Calculated properties

BaNb$_{5}$O$_{8}$ (P4/m) | r2SCAN+D3(BJ)-ATM | density of states N(E) averaged over approximately E$_{F}$ ± 0.4 eV 0.166 states/eV per atom